Computed values

1. La2Be2GeSi in P-6m2, (11-24) surface: r2SCAN meta-GGA work function 3.20 eV
2. monoclinic SnMoO$_{4}$ in C2: HSE06 hybrid DFT theoretical E$_{g}$ (direct) 3.63 eV
3. hexagonal Ni$_{4}$SbAs$_{3}$ in P$\bar{6}$m2: r2SCAN meta-GGA volume per atom 14.9 A^3/atom
4. monoclinic Na$_{2}$Ba$_{3}$Pd$_{4}$O$_{8}$ in Pm: HSE06 hybrid DFT theoretical E$_{g}$ (direct) 3.29 eV
5. tetragonal Mo$_{5}$Si$_{2}$ in I4$_{1}$/amd: r2SCAN meta-GGA formation energy -0.29 eV per atom
6. triclinic Mn$_{2}$GeSe$_{5}$ in P$\bar{1}$: r2SCAN+rVV10 volume per atom 23.0 A^3/atom
7. orthorhombic TaCN$_{3}$ in Cmc2$_{1}$: r2SCAN+rVV10 volume per atom 10.6 A^3/atom
8. monoclinic CaMnAl$_{2}$O$_{6}$ in C2/c: r2SCAN+U (remark: the magnetic order is undecided) magnetic moment 0.30 μ_B/atom
9. orthorhombic CoAl$_{2}$Se$_{4}$ in Pna2$_{1}$: r2SCAN+rVV10 maximum on-site magnetic moment 2.38 μB, saturation magnetisation μ_0M_s 0.00 T, magnetic energy difference ΔE = E$_{other}$ − E$_{FM}$ (lowest-energy other order) -6 meV per magnetic atom
10. rhombohedral Pt$_{3}$AlO$_{2}$ in R$\bar{3}$m: r2SCAN meta-GGA formation energy -1.42 eV per atom
11. trigonal Zn$_{3}$WO$_{5}$ in P3: r2SCAN meta-GGA formation energy -1.71 eV per atom
12. AlO(NO3) in I-4: r2SCAN+rVV10 volume per atom 10.9 A^3/atom